Calculated properties

crystal & symmetry & functional & remark & result \\
\hline
Zn$_2$Au$_2$La & I4/mmm & HISS+SOC & without LO-TO splitting & highest optical phonon frequency at Γ 160 1/cm \\
MgPb$_2$S$_2$Se & P-3m1 & DFT (PBEsol) & - & ΔH$_f$ -0.80 eV/atom \\